Simulation summary

[DFT-PBEsol] α-cristobalite SiO2(101) with 4.9 single silanols per nm², band of the Si-O stretch of OH bonded to Hf and Si (one mode per cell) at the reacting site after the step Hf-O-H* + SiH3(NiPr2) → Hf-O-SiH3* + HNiPr2 (earlier: HfCl4 binds at O-H and loses Cl as HCl, then H2O replaces the grafted group's Cl with OH, releasing HCl (three times)), 1.6 nm² cell (remark: not checked against measurements; the product may have lower forms): infrared intensity (per cell, field normal to the surface) = 56 km/mol